Simulation summary

A surface Al atom (bonded to F and 3 N; 1.7 Å below the adsorbate-free surface's top heavy atom) beside intact adsorbed EtSH on AlN(0001) surface with three F atoms per four surface Al atoms (adsorption density 1.00 nm⁻²) was studied in r2SCAN ΔSCF on r2SCAN+rVV10 geometries (remark: its lab check passed, but had no case like this; the slab has an unscreened polarization field; the slab's own field lowers the top's lines by roughly 0.55 eV against the substrate's; its calibration, in a metal, may not carry over; a bond of the surface opens), where its Al 2p3/2 binding energy (referenced to the vacuum level of the adsorbate-free surface, calibrated to one measured line) equals 79.63 eV.